When a substitutional Ag impurity at the Pd site (Ag_Pd) in A15 Ti3Pd (1/8 substitution) is calculated with HSE, the electronic density of states near the Fermi level (within about 0.4 eV) is 0.852 states/eV per atom.